{"formula": "platinum selenide (PtSe)", "sg": "P4₂/m", "xc": "GGA-PBEsol", "ΔH_f [eV per atom]": -0.28}
{"formula": "tetragonal TiPbO₃", "case": "Bi_Ti, with 25% bismuth", "xc": "TASK", "total magnetization of the cell [μ_B]": 1, "maximum local spin moment [μ_B]": 0.180}